## rearranged OH-bearing amorphous SiO2 slab with 1.4 F atoms per nm² in place of OH, reaction OH(surface) + HF(g) → F(surface) + H2O(g), 1.45 nm² surface cell
RPBE//r2SCAN+rVV10 results
remark: not checked against measurements; one patch of a glass that a learned potential made
avg. reaction energy, zero to current coverage: -0.40 eV
interval-averaged reaction energy (coverage from 0.7/nm² to the current coverage): -0.41 eV

## F adsorbed on clean Al(110), coverage 13.3 nm⁻², reaction HF(g) → F(surface) + 1/2 H2(g), 0.90 nm² surface cell
RPBE//r2SCAN+rVV10 results
remark: r2SCAN+rVV10 missed its lab check; a rebuilt layer, which a real surface needn't reach
avg. reaction energy, zero to current coverage: -1.55 eV

## Cl adsorbed on clean W(110), coverage 7.1 nm⁻², reaction HCl(g) → Cl(surface) + 1/2 H2(g), 0.85 nm² surface cell
rev-vdW-DF2//r2SCAN+rVV10 results
remark: r2SCAN+rVV10 missed its lab check
avg. reaction energy, zero to current coverage: -1.83 eV

## Si0.5Ge0.5(100)-(2×1), with one H on each dimer atom, after replacing 6.5 H per nm² by I, reaction H(surface) + HI(g) → I(surface) + H2(g), 1.23 nm² cell
HSE06//r2SCAN+rVV10 results
remark: r2SCAN+rVV10 missed its lab check on metals; one random arrangement of the alloy
avg. reaction energy, zero to current coverage: -0.56 eV
interval-averaged reaction energy (coverage from 4.9/nm² to the current coverage): -0.24 eV

## originally bare (0001) face of alpha-Al2O3 with 0.7 oxygen atoms removed per square nanometer and 2 Cl put in place of each, reaction O(surface) + 2 HCl(g) → 2 Cl(surface) + H2O(g), 1.37 nm² surface cell
RPBE//r2SCAN+rVV10 results
remark: not checked against measurements
avg. reaction energy, zero to current coverage: -2.00 eV

## initially bare RuAl(110), after adsorbing 8.0 Br per nm², reaction Br(g) → Br(surface), 1.00 nm² cell
r2SCAN+rVV10 results
remark: this method missed its lab check; r2SCAN+rVV10's magnetism here may be an artefact
avg. reaction energy, zero to current coverage: -3.42 eV

## Ru(0001)-(2×2)-O (0.25 ML, hcp sites) after adsorption of 11.9 Cl/nm², reaction Cl(g) → Cl(surface), 1.01 nm² surface cell
RPBE//r2SCAN+rVV10 results
remark: r2SCAN+rVV10 missed its lab check; a rebuilt layer, which a real surface needn't reach
avg. reaction energy, zero to current coverage: -2.06 eV

## initially unpassivated InP(110) with fluorine adsorbed to an areal density of 10.9 atoms/nm², reaction HF(g) → F(surface) + 1/2 H2(g), 1.47 nm² surface cell
HSE06//r2SCAN+rVV10 results
remark: r2SCAN+rVV10 missed its lab check on metals; a rebuilt layer, which a real surface needn't reach
avg. reaction energy, zero to current coverage: -0.46 eV